With rev-vdW-DF2, we obtain for a thin (110)-oriented layer of W2PtPd3 (about 9 Å thick (on the ordered crystal's own axes)) an electron work function of 5.26 eV.